With r2SCAN+rVV10, we obtain for triclinic C₁₆H₁₆N₂O₃S in P-1, No. 2 an average Bader volume of C of 9.5 Å^3, an average Bader volume of H of 6.0 Å^3, an average Bader volume of O of 15.1 Å^3, an average Bader volume of N of 12.9 Å^3 and an average Bader volume of S of 31.9 Å^3.
With r2SCAN, we obtain for cubic MnIr₂Zn in Fm-3m, No. 225 an average Bader volume of Mn of 9.1 Å^3, an average Bader volume of Ir of 17.8 Å^3 and an average Bader volume of Zn of 9.6 Å^3.
With r2SCAN, we obtain for orthorhombic Ca₂CuAu₃ in Fmmm, No. 69 an average Bader volume of Ca of 13.7 Å^3, an average Bader volume of Cu of 18.2 Å^3 and an average Bader volume of Au of 28.4 Å^3.
With r2SCAN+U, we obtain for Ce6PuO12 in R-3 an average Bader volume of Ce of 17.2 Å^3, an average Bader volume of Pu of 17.1 Å^3 and an average Bader volume of O of 14.7 Å^3.
Calculations on monoclinic Ag₅Al₂F₁₂ in C2/m, No. 12 with r2SCAN yield an average Bader volume of Ag of 18.7 Å^3, an average Bader volume of Al of 3.1 Å^3 and an average Bader volume of F of 13.6 Å^3.
With r2SCAN, we obtain for orthorhombic LaCo₅Ge₃ in Cmcm, No. 63 an average Bader volume of La of 21.4 Å^3, an average Bader volume of Co of 12.9 Å^3 and an average Bader volume of Ge of 16.7 Å^3.
Calculations on triclinic SrCr₂(P₂O₇)₂ in P-1, No. 2 with r2SCAN+U yield an average Bader volume of Sr of 18.1 Å^3, an average Bader volume of Cr of 7.6 Å^3, an average Bader volume of P of 2.8 Å^3 and an average Bader volume of O of 14.7 Å^3.
Calculations on tetragonal La₅ScMg₂ in I4/mmm, No. 139 with r2SCAN yield an average Bader volume of La of 34.2 Å^3, an average Bader volume of Sc of 32.2 Å^3 and an average Bader volume of Mg of 29.5 Å^3.
Calculations on monoclinic Mg₄NiBi in C2/c, No. 15 with r2SCAN yield an average Bader volume of Mg of 9.0 Å^3, an average Bader volume of Ni of 39.5 Å^3 and an average Bader volume of Bi of 58.3 Å^3.
With r2SCAN, we obtain for monoclinic Ta₂PdPt₆ in C2/m, No. 12 an average Bader volume of Ta of 11.9 Å^3, an average Bader volume of Pd of 14.3 Å^3 and an average Bader volume of Pt of 17.0 Å^3.
Calculations on orthorhombic PdCuZn₂ in Pmmn, No. 59 with r2SCAN yield an average Bader volume of Pd of 17.0 Å^3, an average Bader volume of Cu of 12.4 Å^3 and an average Bader volume of Zn of 11.9 Å^3.
With r2SCAN+rVV10, we obtain for monoclinic RbCuCl₄ in C2/c, No. 15 an average Bader volume of Rb of 26.4 Å^3, an average Bader volume of Cu of 11.0 Å^3 and an average Bader volume of Cl of 29.0 Å^3.
Calculations on tetragonal Sc₂NiPt₉ in P4/mmm, No. 123 with r2SCAN yield an average Bader volume of Sc of 9.0 Å^3, an average Bader volume of Ni of 10.2 Å^3 and an average Bader volume of Pt of 17.3 Å^3.
Calculations on tetragonal Rb₂CuCl₂F₄ in I4/mmm, No. 139 with r2SCAN yield an average Bader volume of Rb of 25.1 Å^3, an average Bader volume of Cu of 8.9 Å^3, an average Bader volume of Cl of 23.7 Å^3 and an average Bader volume of F of 15.1 Å^3.
With r2SCAN+rVV10, we obtain for EuBi3O4Cl3 in I4mm an average Bader volume of Eu of 17.0 Å^3, an average Bader volume of Bi of 19.4 Å^3, an average Bader volume of O of 12.5 Å^3 and an average Bader volume of Cl of 26.4 Å^3.
Calculations on tetragonal Cu₂GaSnTe₄ in I-42m, No. 121 with r2SCAN+rVV10 yield an average Bader volume of Cu of 17.2 Å^3, an average Bader volume of Ga of 18.5 Å^3, an average Bader volume of Sn of 29.4 Å^3 and an average Bader volume of Te of 37.8 Å^3.
With r2SCAN, we obtain for monoclinic NaC₂O₃N₂H₃ in P2₁/m, No. 11 an average Bader volume of Na of 8.6 Å^3, an average Bader volume of C of 9.7 Å^3, an average Bader volume of O of 15.5 Å^3, an average Bader volume of N of 11.1 Å^3 and an average Bader volume of H of 4.3 Å^3.
With r2SCAN, we obtain for tetragonal Ag₅OF₄ in I4/m, No. 87 an average Bader volume of Ag of 16.8 Å^3, an average Bader volume of O of 10.7 Å^3 and an average Bader volume of F of 11.7 Å^3.
Calculations on rhombohedral Cu₂MnTi₃S₈ in R-3m, No. 166 with r2SCAN yield an average Bader volume of Cu of 13.4 Å^3, an average Bader volume of Mn of 10.3 Å^3, an average Bader volume of Ti of 9.0 Å^3 and an average Bader volume of S of 23.3 Å^3.
With r2SCAN, we obtain for monoclinic Co₄Ni₂Pd₃ in C2/m, No. 12 an average Bader volume of Co of 10.9 Å^3, an average Bader volume of Ni of 11.0 Å^3 and an average Bader volume of Pd of 15.0 Å^3.
Calculations on NbP2Se6 in P1 with r2SCAN+rVV10 yield an average Bader volume of Nb of 14.6 Å^3, an average Bader volume of P of 15.0 Å^3 and an average Bader volume of Se of 31.1 Å^3.
With r2SCAN, we obtain for Ba4ZnGa3 in Pmm2 an average Bader volume of Ba of 34.3 Å^3, an average Bader volume of Zn of 31.8 Å^3 and an average Bader volume of Ga of 35.9 Å^3.
Calculations on MgRhGe4 in I4/mcm with r2SCAN yield an average Bader volume of Mg of 6.1 Å^3, an average Bader volume of Rh of 18.6 Å^3 and an average Bader volume of Ge of 20.3 Å^3.
With r2SCAN+rVV10, we obtain for CsTl2SbO4 in Pmn21 an average Bader volume of Cs of 37.7 Å^3, an average Bader volume of Tl of 30.8 Å^3, an average Bader volume of Sb of 13.5 Å^3 and an average Bader volume of O of 18.6 Å^3.